Simulation summary

Sn2Pt2S7Te [Cm], neutral Pt-on-S antisite (site 5 of 5), 24-atom cell, from the pure elements | MACE-MPA-0 (machine-learned potential) | defect formation energy: 2.04 eV
monoclinic W2V2S7Se [Cm], neutral vacancy on the W sublattice (v_W) (next to 5 S and 1 Se), vs. pure elements, 24 atoms/cell | r²SCAN (remark: doubtful: it includes the strain energy of another functional's geometry) | defect formation energy: 5.69 eV
tetragonal LaScZn2 [P4/mmm], neutral O interstitial (O_i), vs. pure elements, 32 atoms/cell | PBEsol | defect formation energy: -4.47 eV
In3GaAl4N8 [P3m1], neutral Ga interstitial, 48-atom cell, from the pure elements | SevenNet-l3i5+D3(BJ) (machine-learned potential) | defect formation energy: 3.79 eV
orthorhombic RhPtPdSn [Pmmm], neutral antisite Rh on the Sn sublattice (Rh_Sn), vs. pure elements, 32 atoms/cell | PBEsol | defect formation energy: 2.51 eV
trigonal CaPdIn [P31m], neutral H interstitial (H_i), vs. pure elements, 27 atoms/cell | r²SCAN+SOC (remark: doubtful: it includes the strain energy of another functional's geometry) | defect formation energy: -0.19 eV
triclinic NaBH3 [P-1], neutral interstitial B (B_i), vs. pure elements, 60 atoms/cell | LDA (remark: doubtful: it includes the strain energy of another functional's geometry) | defect formation energy: 3.05 eV
Ca3LaNi8 [R3m], neutral Ni vacancy (site 2 of 4), 36-atom cell, from the pure elements | PET-OMat-S (machine-learned potential) | defect formation energy: 1.46 eV